Formula  Symmetry  Case  Method  Result
TaSi4C5  R3m  -  PET-OMAD-S (machine-learned potential)  lowest ω_opt(Γ) (< 0 if imaginary) 68.80 cm⁻¹
ordered MoSe0.75Te1.25  Pm  +1% [010] uniaxial strain  rVV10  strain energy E_s 0.701 meV per atom; applied uniaxial stress (σ > 0 for tension) 0.810 GPa
Hf3Bi intermetallic  P63/mmc  -  PBEsol  average DOS within approximately ±0.2 eV of the Fermi level 1.220 states/eV per atom
MgGeO2  Cmc21  +1.5% [010] uniaxial strain, lateral dimensions fixed  rev-vdW-DF2  average distance from each atom to its closest neighbor 1.943 Å; shortest Ge–neighbor distance in the first coordination shell 1.906 Å; first-shell Ge bond distance (max.) 2.202 Å